Ra2AlNbO6 (Fm-3m) by r2SCAN => density 8.36 g/cm³, energy above competing phases 82 meV/atom, cohesive energy 6.08 eV/atom
IrZrP (Pnma, #62) by r2SCAN => formation energy -1.3 eV per atom
KHf2O3F3 (P-6) by r2SCAN => formation energy -3.5 eV per atom
TlK$_{2}$Sb (P6$_{3}$/mmc, #194) by HSE06 => calculated band gap 0.0 eV
Li$_{5}$SbS (I4$_{1}$md, #109) by HSE06 => calculated least direct gap 2.43 eV
anti-Ruddlesden-Popper Ca$_{4}$P$_{2}$O by r2SCANh => formation energy -1.9 eV per atom
VMnFe4Si2 (I41/amd) by PBE => largest atomic moment 2.62 μB, magnetisation 0.52 T, size of the spin polarisation at Fermi level 93 %, lead of parallel spins over the best other order 99 meV per magnetic atom
Ag2ZnHfTe4 (P-42m) by r2SCAN => calculated band gap 1.9 eV